Simulation summary

Calculations on Pb2NiF6 [P-3m1] with r2SCAN+SOC yield a net moment of 0.2 μB/atom.

With WC, we obtain for ScRuSn5 [P4/mmm] a density of states within about 0.2 eV of the Fermi level of 0.524 states/eV per atom.

With HSE06, we obtain for SiGe4C3 [I-42m] ((100)-plane biaxial strain: +1.5%) a calculated smallest direct gap of 0.995 eV, an energy relative to the unstrained cell of 5.616 meV/atom and a mean in-plane stress, positive in tension of 4.236 GPa.

With BEEF-vdW, we obtain for Rh3Co13 [Cmm2] a net moment of 1.4 μB/atom.